MoTa in No. 65 / DFT (r2SCAN) / electronic DOS in a window of about ±0.2 eV centered on the Fermi energy 0.701 states/eV per atom / average vF 6.665 10⁵ m/s
NbSiC2 in No. 156 / DFT-PBE / electronic DOS in a window of about ±0.2 eV centered on the Fermi energy 0.598 states/eV per atom / average vF 2.961 10⁵ m/s / free-carrier plasma energy averaged over all directions 3.962 eV / ab-plane unscreened plasma frequency 3.742 eV / Drude plasma energy ħω_p along the c axis 4.369 eV / directionally averaged resistivity–mean free path product 10.60 10⁻¹⁶ Ω m²
NiPd2Ge2Si in No. 115, -2.4% biaxial strain in the (001) plane / DFT-PBEsol / electronic DOS in a window of about ±0.2 eV centered on the Fermi energy 0.284 states/eV per atom / ΔE vs. the undeformed cell 13.29 meV atom⁻¹ / mean in-plane stress σ∥ (positive = tensile) -6.138 GPa
Ni2PdIrSi4 in No. 6 / DFT-PBE / electronic DOS in a window of about ±0.2 eV centered on the Fermi energy 0.283 states/eV per atom
TiZr2N3 in No. 71 / DFT (LDA) / electronic DOS in a window of about ±0.2 eV centered on the Fermi energy 0.407 states/eV per atom
Ru2CaSrO6 in No. 121 / SCAN / electronic DOS in a window of about ±0.2 eV centered on the Fermi energy 0.838 states/eV per atom
SbTaSe4 in No. 187, -1% biaxial strain in the (0001) plane / rev-vdW-DF2 / electronic DOS in a window of about ±0.2 eV centered on the Fermi energy 0.661 states/eV per atom / ΔE vs. the undeformed cell 2.362 meV atom⁻¹ / mean in-plane stress σ∥ (positive = tensile) -1.499 GPa
W4Te3S5, two-dimensional (2D) nanosheet, +0.75% biaxial strain in its plane / SCAN / electronic DOS in a window of about ±0.2 eV centered on the Fermi energy 0.182 states/eV per atom
NbTi2N3 in No. 139, +2.25% biaxial strain in the (001) plane, other dimensions held / DFT (LDA) / electronic DOS in a window of about ±0.2 eV centered on the Fermi energy 0.445 states/eV per atom / ΔE vs. the undeformed cell 23.02 meV atom⁻¹ / mean in-plane stress σ∥ (positive = tensile) 16.41 GPa
RuNb in No. 221, on the lattice of ZrRu / DFT-PBEsol / electronic DOS in a window of about ±0.2 eV centered on the Fermi energy 1.760 states/eV per atom / average vF 3.030 10⁵ m/s / c11 76.21 GPa / c12 218.3 GPa / c44 48.87 GPa
manganese aluminum in No. 221, on the lattice of MnRh / LAK / electronic DOS in a window of about ±0.2 eV centered on the Fermi energy 0.463 states/eV per atom / average vF 5.613 10⁵ m/s / spin polarisation in the vicinity of the Fermi level -51.14 % / largest local magnetic moment (spin contribution) 3.590 Bohr magnetons; vs experiment: unstrained MnAl (τ, P4/mmm): ordered moment = 1.94 μB (for Mn)
Hg6YLu in No. 166 / DFT (r2SCAN) / electronic DOS in a window of about ±0.2 eV centered on the Fermi energy 0.352 states/eV per atom
half-Heusler CoNbSb in No. 216, +2.4% biaxial strain in the (001) plane / DFT-PBEsol (remark: doubtful: the average over energy may be far from the value at the Fermi level itself, and can even change the other way) / electronic DOS in a window of about ±0.2 eV centered on the Fermi energy 1.577 states/eV per atom
PtIrSi2 in No. 11, +1% biaxial strain in the (010) plane / DFT (LDA) / electronic DOS in a window of about ±0.2 eV centered on the Fermi energy 0.157 states/eV per atom / ΔE vs. the undeformed cell 3.342 meV atom⁻¹ / mean in-plane stress σ∥ (positive = tensile) 3.587 GPa
WNbSi4 in No. 38, +1.5% biaxial strain in the (010) plane / DFT-PBE / electronic DOS in a window of about ±0.2 eV centered on the Fermi energy 0.612 states/eV per atom / ΔE vs. the undeformed cell 5.292 meV atom⁻¹ / mean in-plane stress σ∥ (positive = tensile) 3.846 GPa
AgMgSb in P4/nmm, on the lattice of KMgSb / DFT-PBE (remark: doubtful) / electronic DOS in a window of about ±0.2 eV centered on the Fermi energy 0.206 states/eV per atom